Computed values

[LAK on r²SCAN geometries] a-InGaZnO₄ at a low density of 4.75 g/cm³, O atom (bonded to 1 In and 2 Ga at 1.84 to 2.18 Å), defect-free, quenched sample 2 (remark: such values missed their lab check; a learned potential made the glass): ¹⁷O NMR quadrupolar coupling parameter C_Q = 3.81 MHz